First-principles data

Crystal & System & Functional & Remark & Result \\
\hline
the reaction HCl* → Cl* + H* on Si-terminated PtSi(011) (axes b < a < c) precovered with 10.1 Si per nm² & 1.58 nm² cell & rev-vdW-DF2 & - & Cl–H distance in the transition state, breaking bond 1.50 Å; magnitude of the TS imaginary frequency with the slab atoms held fixed 213 cm^-1; net QTAIM charge on the adsorbate in the transition state -0.29 e; E$_{ZPE}$(TS) − E$_{ZPE}$(IS) -0.07 eV \\
A-lanthanum(III) oxide & Sn-on-La substitution (SnLa), spin-polarized, total moment 0 μB at charge state +1 and 1 μB at charge state 0, not the lowest-energy structure but a metastable one at charge state 0 & DD-r²SCAN & one charge is never the lowest (negative U); one vibration describes it poorly; from an extrapolated curve; such values missed their lab check & Huang–Rhys S of the final charge state 0 after a vertical transition at the geometry of charge state +1 91 \\
diffusion of the pair of substitutional Si and a vacancy on Ni sites along the Σ5 (210)[001] symmetric tilt grain boundary in CsCl-type NiAl & - & RPBE & not checked against measurements; the defect's lowest form includes an antisite, and might come apart & defect segregation energy, E$_{seg}$, from the NiAl bulk to the boundary (negative for attraction) -1.34 eV \\
the gas-phase protolysis WH(NH2)Cp2 + NH3 → W(NH2)2Cp2 + H2 & - & PW6B95-D3(BJ)//ωB97X-D3(BJ) & the same calculation in ωB97M-V missed its lab check on transition metals' reaction enthalpies & enthalpy change from reactants to products at 298 K 42.7 kJ mol⁻¹ \\